## RuAl [No. 221], Ti_Al + O_i defect complex, isostructural with CsCl, 108 atomic sites per supercell
DFT-r2SCAN results
remark: not checked against measurements
E_bind for the most energetically favourable geometry found (positive if bound): 0.243 eV

## Ru [No. 194], pair of an off-centre F in a vacant Ru site and a substitutional S on the Ru site, 96-site supercell, pair separation 2.53 Å, lattice-site separation 2.71 Å, no common host neighbors, F coordinated by 3 Ru
DFT-r2SCAN results
remark: this method missed its lab check on indium's pairs in Cu and Ag; may include binding to the vacancy beside F; the interaction reaches far, so further shells and periodic images may matter
binding energy of the complex (positive if association is favoured): 1.304 eV

## Mo [Im-3m], F-N pair (F off-centre on a vacant Mo site and interstitial N), 108-site supercell, 2.30 Å apart, sharing no host neighbours, F beside 3 Mo, N beside 5 Mo
RPBE on rescaled r²SCAN geometries results
remark: not checked against measurements; may include binding to the vacancy beside F; the interaction reaches far, so further shells and periodic images may matter
binding energy of the complex (positive if association is favoured): 1.121 eV

## Cu [Fm-3m], Zn-F pair (Zn on Cu's site and F on Cu's site), 108-site supercell, 4.33 Å apart, on lattice sites 4.37 Å apart, sharing 1 host neighbour
PBEsol on rescaled r²SCAN geometries results
remark: the same calculation in r2SCAN missed its lab check on indium's pairs in Cu and Ag
binding energy of the complex (positive if association is favoured): -0.006 eV